DFT results

Al-doped anatase TiO2 with 2 Al substituting for Ti and 1 oxygen vacancy per 8 formula units, lowest arrangement found, (001) film at +2% biaxial strain, space group P-1 / DD-PBE0 on r2SCAN+rVV10 geometries (remark: not checked against measurements) / computed VBM–CBM gap 4.55 eV
reaction star-C4* → CCC* + C* on Al/Sc-terminated Al3Sc(111), star-C4: three bare carbon atoms around a fourth / r2SCAN+rVV10//rev-vdW-DF2 (remark: the same calculation in rev-vdW-DF2 missed its lab check) / ETS − EIS, with the adsorbed reactant as initial state 2.02 eV